With r2SCAN, we obtain for Be₂AlCl₂F₅ (C2/m, no. 12) a ΔEf of -3.1 eV atom⁻¹.
Calculations on Sr₂LuTaO₆ (Fm3̄m, no. 225) with r2SCAN yield a net spin moment of 0.0 Bohr magnetons per atom.
With r2SCAN+rVV10, we obtain for CoBO₂F (C2, no. 5) a ΔEf of -2.1 eV atom⁻¹.
Calculations on LiLaOTe (P4/nmm) with r2SCAN+rVV10 yield a calculated min. direct gap of 2.80 eV.
Calculations on AgScS₂ (R3̄m, no. 166) with r2SCAN yield a net spin moment of 0.0 Bohr magnetons per atom.
With r2SCAN+rVV10, we obtain for BaGa₄Te₅ (C2/m, no. 12) a cell volume per atom of 35 Å³ per atom.
With r2SCAN, we obtain for BaCO₃ (P4₁2₁2, no. 92) a ρ of 4.36 g/cm³, a ΔE vs. competing phases of 44 meV/atom and an energy of cohesion of 6.04 eV atom⁻¹. In the lab, BaCO3 (Pnma) shows a density of 4.3 g/cm³ (288 K).
Calculations on Y₅Co₂ (C2/c, no. 15) with PBE yield a ΔEf of -0.2 eV atom⁻¹.